Al2Ga2Te3S3 (space group Cm) / r2SCAN+D3(BJ) / hole effective mass (harmonic mean over directions) 0.508 m_e / ω_max(Γ) of the simulation cell 384.8 cm-1 / enthalpy of mixing ΔH_mix from the Cmc21 end members GaAlS3 and GaAlTe3 49.45 meV atom⁻¹
LiBrF2 (space group P63/mmc) / r2SCAN+D3(BJ) / hole effective mass (harmonic mean over directions) 0.937 m_e
SrCsAs (space group P4/nmm) / DFT-PBEsol / hole effective mass (harmonic mean over directions) 0.914 m_e / Voigt–Reuss–Hill shear modulus 8.36 GPa / isotropic Young's modulus in the Voigt–Reuss–Hill (VRH) scheme 21.85 GPa / C11 36.19 GPa / C12 5.69 GPa
LaAcRb2Se4 (space group P2/m) / DFT-PBEsol / hole effective mass (harmonic mean over directions) 0.585 m_e / Voigt–Reuss–Hill shear modulus 18.91 GPa / isotropic Young's modulus in the Voigt–Reuss–Hill (VRH) scheme 47.66 GPa / Voigt-Reuss-Hill Poisson ratio ν_VRH 0.260 / longitudinal sound velocity v_l (polycrystalline) 3.355 km s⁻¹
MgCd2ZnS2O2 (space group Pm) / DFT (r2SCAN) / hole effective mass (harmonic mean over directions) 0.562 m_e / ω_max(Γ) of the simulation cell 563.5 cm-1 / enthalpy of mixing ΔH_mix from the Pm end members MgCd2ZnO4 and MgCd2ZnS4 2.765 meV atom⁻¹
CsSiTe3 (space group P-1) / r2SCAN-L (remark: doubtful) / hole effective mass (harmonic mean over directions) 1.060 m_e
AsFCl2 (space group Cm) / TASK / hole effective mass (harmonic mean over directions) 1.612 m_e
Ba2SiGeO6 (space group Fm-3m) / MS0 (remark: doubtful) / hole effective mass (harmonic mean over directions) 1.025 m_e
CsRbNaAlH6 (space group F-43m) / PBEsol+D3(BJ) / hole effective mass (harmonic mean over directions) 1.037 m_e
CdMgSr4P2As2 (space group Pm) / TASK / hole effective mass (harmonic mean over directions) 0.460 m_e
MnScAgCl6 (space group P312) / DFT-PBEsol / hole effective mass (harmonic mean over directions) 1.247 m_e / Voigt–Reuss–Hill shear modulus 11.61 GPa / isotropic Young's modulus in the Voigt–Reuss–Hill (VRH) scheme 31.63 GPa / C11 63.94 GPa / C12 34.89 GPa / C13 27.01 GPa
CsRbAg2S2 (space group P4mm) / DFT (r2SCAN) (remark: doubtful) / hole effective mass (harmonic mean over directions) 0.926 m_e
KSnAs (space group P3m1) / vdW-DF / hole effective mass (harmonic mean over directions) 0.356 m_e
ZnHgCd2S3Se (space group Pm) / mBJ / hole effective mass (harmonic mean over directions) 0.526 m_e
HgMgS2 (space group Pmc21) / AK13 / hole effective mass (harmonic mean over directions) 0.920 m_e
CaPtH4 (space group Immm) / MS2 / hole effective mass (harmonic mean over directions) 0.573 m_e
BaKAs (space group P63/mmc) / DFT-PBEsol / hole effective mass (harmonic mean over directions) 0.183 m_e / Voigt–Reuss–Hill shear modulus 16.97 GPa / isotropic Young's modulus in the Voigt–Reuss–Hill (VRH) scheme 42.56 GPa / C11 52.31 GPa / C12 28.87 GPa
Rb4SSe (space group P4/mmm) / hybrid DFT (HSE06) (remark: doubtful) / hole effective mass (harmonic mean over directions) 2.589 m_e
PbSrC4N4S4 (space group C2) / optB88-vdW / hole effective mass (harmonic mean over directions) 1.856 m_e
Sr2HfS4 (space group I4/mmm) / AM05 / hole effective mass (harmonic mean over directions) 0.765 m_e
K4OCl2 (space group I4/mmm) / DFT (LDA) / hole effective mass (harmonic mean over directions) 1.231 m_e
Al2Ga2BP5 (space group R3m) / TASK / hole effective mass (harmonic mean over directions) 0.294 m_e
Ta2PbO6 (space group P4/mmm) / DFT-PBEsol (remark: doubtful) / hole effective mass (harmonic mean over directions) 1.209 m_e
SnOsTaLi (space group F-43m) / DFT-PBEsol / hole effective mass (harmonic mean over directions) 0.494 m_e / Voigt–Reuss–Hill shear modulus 87.39 GPa / isotropic Young's modulus in the Voigt–Reuss–Hill (VRH) scheme 227.5 GPa / C11 267.6 GPa / C12 152.7 GPa
Ga5Sb3Se3 (space group Pmm2) / DFT (r2SCAN) / hole effective mass (harmonic mean over directions) 0.206 m_e
InGeTe3 (space group P-31m) / r2SCAN+D3(BJ) (remark: doubtful) / hole effective mass (harmonic mean over directions) 0.432 m_e
Cu3RbSSe (space group P3m1) / DFT (LDA) / hole effective mass (harmonic mean over directions) 0.509 m_e
K2Bi2O5 (space group P1) / WC (remark: doubtful) / hole effective mass (harmonic mean over directions) 3.344 m_e
Al2CaS4 (space group R-3m) / DFT (LDA) / hole effective mass (harmonic mean over directions) 0.770 m_e / Voigt–Reuss–Hill shear modulus 21.62 GPa / isotropic Young's modulus in the Voigt–Reuss–Hill (VRH) scheme 55.75 GPa / C11 97.86 GPa / C12 39.33 GPa
RbKBr2F2 (space group Cmcm) / hybrid DFT (HSE06) / hole effective mass (harmonic mean over directions) 1.989 m_e / Voigt–Reuss–Hill shear modulus 6.59 GPa / isotropic Young's modulus in the Voigt–Reuss–Hill (VRH) scheme 17.79 GPa / ω_max(Γ) of the simulation cell 298.6 cm-1 / enthalpy of mixing ΔH_mix from the I4/mmm end members KBrF and RbBrF 4.217 meV atom⁻¹ / Voigt-Reuss-Hill Poisson ratio ν_VRH 0.350
Li2RbAsBr6 (space group R-3) / DFT-PBEsol / hole effective mass (harmonic mean over directions) 2.140 m_e / Voigt–Reuss–Hill shear modulus 7.24 GPa / isotropic Young's modulus in the Voigt–Reuss–Hill (VRH) scheme 18.42 GPa / C11 31.62 GPa / C12 9.38 GPa
V2HgO6 (space group Amm2) / DFT (LDA) (remark: doubtful) / hole effective mass (harmonic mean over directions) 2.054 m_e